First-principles data

compound  symmetry  system  theory  remark  result
hexagonal cadmium(II) sulfide  -  interstitial Al, in the growth that favours it most, with chemical potentials relative to the elements of -0.9 eV for Al  r2SCAN+rVV10 with HSE06 band edges  a lower state may be missing; the guest may have taken a host atom's site; an unsure finite-size correction; not checked against measurements  formation energy in the +3 charge state with the Fermi level at the valence band maximum -2.37 eV; defect formation energy with E$_F$ halfway between the VBM and CBM 0.97 eV
ZrO$_2$($\bar{1}$11) (monoclinic phase, bare surface)  -  ligand transfer O* + SOCl2 → O-SOCl* + Cl*, which hands Cl to a top Zr atom (originally bonded to 6 O), 1.33 nm² cell  HSE06-D3(BJ)//r2SCAN+rVV10  not checked against measurements; the ligand ends on another atom  reaction energy referenced to the separated reactants -3.36 eV
orthorhombic Ni$_5$Al$_3$  Cmmm  Al-on-Ni antisite, site of multiplicity 4 and symmetry 2mm, with the a axis shorter than b  RPBE + dilute-defect thermodynamics with r2SCAN vibrations  not checked against measurements  base-10 logarithm of the equilibrium number of defects per lattice site at 400 °C in the stoichiometric compound -10.9; lg c$_d$ at thermal equilibrium, 400 °C, +0.2 at.% Al off stoichiometry, c$_d$ per lattice site -9.8; lg c$_d$ at thermal equilibrium, 400 °C, +0.2 at.% Ni off stoichiometry, c$_d$ per lattice site -12.0
RhF* → Rh* + F* step on Si-terminated RhSi(011), a MnP-type structure indexed with b < a < c  -  -  optB88-vdW//rev-vdW-DF2  the same calculation in rev-vdW-DF2 missed its lab check; a bond is so stretched that an adsorbate may be little more than its pieces  reaction barrier measured from the adsorbed reactant 0.19 eV
HfCl$_4$ on the α-cristobalite SiO$_2$(101) facet with 4.9 Si–CH$_3$ moieties per nm²  -  coverage 0.61 per nm², intact  RPA@PBEsol//r2SCAN+rVV10  not checked against measurements  adsorbate binding energy E$_b$ (more negative = stronger binding) -0.24 eV
supported W_5 cluster on 1L HfS$_2$ (1T polytype)  -  lowest form found, unreacted with the surface  r2SCAN+rVV10  this method missed its lab check; rests on an intact structure that is metastable against reacting with the surface  binding energy per atom relative to isolated adatoms (positive = bound) 0.76 eV; energy to remove one atom from the cluster as an isolated adatom 1.51 eV; energy per metal atom referenced to the bulk phase of the metal 3.26 eV; E$_b$/n relative to isolated gas-phase atoms (positive = bound) 5.09 eV; ΔE of fission into supported clusters of size 3 and 2 3.79 eV
monoclinic indium gallium zinc oxide  P2/m  Co on the Ga site, Ga and Zn ordered in rows, charge 0, spin 2, about Cs symmetry, nucleus: In with 6 O at 2.16 to 2.24 Å, 3.66 Å from the atom with the most spin  PBEsol on HSE06 geometries  the isotropic part lacks core polarization  isotropic hyperfine coupling constant a$_{iso}$ for ¹¹⁵In -0.28 MHz; ¹¹⁵In anisotropic HF coupling A$_{aniso}$ (A∥ = A$_{iso}$ + 2A_aniso) 0.49 MHz
the gas-phase reaction Ta(NtBu)Et3 → Ta(NtBu)Et2 + Et  -  -  PBE0-D3(BJ)  -  length of the Ta-C bond to the dissociating ligand before dissociation 2.157 Å; overall Wiberg-Mayer bond order between the leaving ligand and the rest of the complex 0.85; relaxed force constant of the breaking bond 209 N/m; Q$_{Bader}$(L), L = leaving ligand, reactant geometry -0.50 e; unrelaxed electronic dissociation energy 365 kJ/mol
Y-O bond breaking by OH⁻(aq) in Y$_2$O$_3$ modeled as an Y(OH)$_2$(H$_2$O)-OY(OH)$_2$(H$_2$O) cluster  -  3 further explicit waters, etchant at 1 mol/L, hydrolysis  ωB97M-V/SMD//B3LYP-D4  this method missed its lab check; includes the metal's uptake of water; the metal may hold too few waters; forms with a further bridge, which can be much lower, were left out  ΔE$_{elec}$ of the reactant complex vs. separated reactants -176.5 kJ/mol; electronic barrier to Y–O bond scission measured from the separated reactants -134.7 kJ/mol; product complex (PC) electronic energy relative to infinitely separated reactants -134.4 kJ/mol
clean Si(001)-2×1, calculated in a cell of four dimers  -  neutral Ge atom on Si's site, 1.18 nm² cell  r2SCAN+rVV10  its k-points omit Γ, so the gap may be too wide  highest occupied level of the slab (with Ge in the top atomic layer, relative to vacuum) -5.30 eV; lowest unoccupied level of the slab (with Ge in the top atomic layer, relative to vacuum) -4.86 eV; highest occupied level of the slab (with Ge in the second atomic layer, relative to vacuum) -5.34 eV; lowest unoccupied level of the slab (with Ge in the second atomic layer, relative to vacuum) -4.87 eV
aqueous reaction of H$_3$PO$_4$ with Si(NH$_2$)$_2$(OH)–NHSiH$_3$ (a molecular model of silicon nitride) to cleave the Si–N linkage  -  3 further explicit waters, etchant at 1 mol/L, associative path  LC-ωPBE-D3(BJ)/SMD//B3LYP-D4  this method missed its lab check  Gibbs free energy of association of the separated reactants into the reactant complex at 25 °C -17.7 kJ/mol; ΔG‡(TS1) relative to separated reactants (Si–O formation + 3 H transfers, 25 °C) -0.6 kJ/mol; ΔG(INT1, adduct) at 25 °C relative to separated reactants -45.1 kJ/mol; Gibbs free energy change from the isolated reactants to the second transition state (hydrogen transfer) at 25 °C -13.2 kJ/mol; second-intermediate free energy referenced to the free reactants (adduct, 25 °C) -50.0 kJ/mol; ΔG(TS3, Si–N cleavage) vs. separated reactants at 25 °C -27.6 kJ/mol
amorphous Si$_3$N$_4$ surface with 4.3 NH$_2$ nm⁻² and 4.3 NH nm⁻²  -  SiH2I2 adsorbed, 1.16 nm² cell, gas at 10 Pa  transition-state theory on ωB97M-V//r2SCAN+rVV10  not checked against measurements; one patch of a glass that a learned potential made; the adsorbed molecule has a nearly broken bond; the slab has a lower form  log10 of the equilibrium fractional coverage of the molecular (non-dissociated) precursor state at 250 °C, ignoring its reactions -3.9